Calculated properties

Compound; System; Theory; Remark; Nuclear quadrupole coupling constant C_Q of ⁶⁷Zn [MHz]
glassy InGaZnO4; Zn atom (bonded to 4 O at 1.90 to 2.25 Å), pristine structure from quench run 4; LAK on r2SCAN geometries; "such values missed their lab check; a learned potential made the glass; the sign means little, as η is near 1"; 27.6